ScRu3C (scandium ruthenium carbide) [Pm-3m, no. 221] by r²SCAN => ρ(300 K) 14.0 uOhm cm
YZnGe [P63/mmc] by r²SCAN => ρ(300 K) 31.0 uOhm cm
La-Co-Al compound LaCoAl4 [Pmma, no. 51] by r²SCAN => ρ(300 K) 60.0 uOhm cm
Co-Ga-Al compound CoGa2Al6 [P-62m, no. 189] by r²SCAN => ρ(300 K) 20.0 uOhm cm
FeB-type LaCu by r²SCAN => ρ(300 K) 86.0 uOhm cm
lanthanum nickel borocarbide (LaNi2B2C) [I4/mmm, no. 139] by r²SCAN => ρ(300 K) 17.0 uOhm cm
WAl5 [P6322] by r²SCAN => ρ(300 K) 11.0 uOhm cm
MgZr4Rh [P4/mmm] by r²SCAN => ρ(300 K) 45.0 uOhm cm